HISS predicts that an O vacancy with added H and F near the interface of amorphous HfO2 on amorphous InGaZnO4 (5.7 Å into the amorphous HfO2 from interface 1) (remark: one site in one model; shallow levels aren't counted) has an equilibrium charge state over the entire bandgap of amorphous InGaZnO4 of 2 e. HISS predicts that Ti on Al's site near the interface of amorphous Al2O3 on amorphous InGaZnO4 (0.5 Å into the amorphous Al2O3 from interface 2, at a site bonded to 4 O) (remark: one site in one model; shallow levels aren't counted) has an equilibrium charge state over the entire bandgap of amorphous InGaZnO4 of 1 e. TASK gives interstitial K near the interface of amorphous SiO2 on amorphous InGaZnO4 (2.0 Å into the amorphous SiO2 from interface 2, bonded to 6 O at charge +1) (remark: one site in one model; shallow levels aren't counted) an equilibrium charge state over the entire bandgap of amorphous InGaZnO4 of 1 e.